We ran rev-vdW-DF2//r²SCAN+rVV10 on the reaction Hf(NMe2)4 → C8H23HfN4* + H* (by C-H scission; Hf(NMe2)4 = tetrakis(dimethylamido)hafnium) at a full inhibitor layer of p-toluidine (bound by toluidine → C7H8N* + ½ H2; 1.9 per nm²), less one molecule per cell, on Ru(0001) (clean surface) (1.57 nm² surface unit cell) (remark: not checked against measurements) and found that its energy of the transition state with respect to the separated reactants is -1.53 eV, its activation barrier from the adsorbed state is 0.26 eV, its ΔE_TS, inhibited minus uninhibited surface, each at its best site is 1.31 eV and its adsorbed-product state energy with respect to the isolated reactants is -2.28 eV.
When the reaction [C6H5N]H* + Ru(EtCp)2 → [C6H5N]Ru(EtCp)* + EtCpH (Ru(EtCp)2 = bis(ethylcyclopentadienyl)ruthenium) at a full inhibitor layer of aniline (bound by aniline + OH* → C6H6N* + H2O; 4.6 per nm²) on hydroxylated (-111) surface of monoclinic HfO₂ with terminal and bridging OH coverages of 2.3 and 2.3 nm⁻², respectively (1.31 nm² supercell, gas pressure 10 Pa) is calculated with transition-state theory on optB88-vdW//r²SCAN+rVV10 (remark: not checked against measurements; from a constrained structure, not a true saddle; with estimated vibrations), the activation energy for reaction out of the adsorbed state from the Arrhenius equation at 250 °C is 10.56 eV, the common logarithm of the forward reaction rate coefficient (per second, from the adsorbed state) at 250 °C is -88.5 and the log10 of the reactive sticking probability at 250 °C is -100.2.